DFT results

formula	symmetry	system	method	remark	relative spectral weight of the magnetic ions at the poorer edge of that gap [%]
FeI2	C2/m	double counting: following, kelvin: 600	PBEsol+DMFT at 600 K	-	85
CoAs₂O₇	C2	double counting: following, kelvin: 600	PBEsol+DMFT at 600 K	-	67
MnTi₂Br₆	P3̄1m	double counting: following, kelvin: 600	PBEsol+DMFT at 600 K	-	90
Cs₂VI₂Cl₃	Cmmm	double counting: following, kelvin: 600	PBEsol+DMFT at 600 K	-	79
4H-SrMnO₃	P6₃/mmc	-	PBEsol+DMFT at 600 K	-	61
Li₂NiGaO₄	P1̄	double counting: following, kelvin: 600	PBEsol+DMFT at 600 K	-	46
CoMoI₅	C2/m	double counting: following, kelvin: 600	PBEsol+DMFT at 600 K	-	0.0
BaCrTeO6	Cc	double counting: following, kelvin: 600	PBEsol+DMFT at 600 K	-	72
Tb2NiMnO6	P21/c	-	PBEsol+DMFT at 600 K	4f levels left out	42
Ba₂CoPtO₆	P3̄m1	double counting: following, kelvin: 600	PBEsol+DMFT at 600 K	-	47
alpha-Sr₂CrO₄	I4/mmm	double counting: following, kelvin: 600	PBEsol+DMFT at 600 K	-	0.0
MgCrO₃	P1̄	double counting: following, kelvin: 600	PBEsol+DMFT at 600 K	-	0.0